First-principles data

compound	symmetry	method	R(450 nm) [%]	R(550 nm) [%]	R(633 nm) [%]	R(650 nm) [%]
strontium scandium oxide Sr2ScO4	I4/mmm, no. 139	r2SCAN	4	7	27	26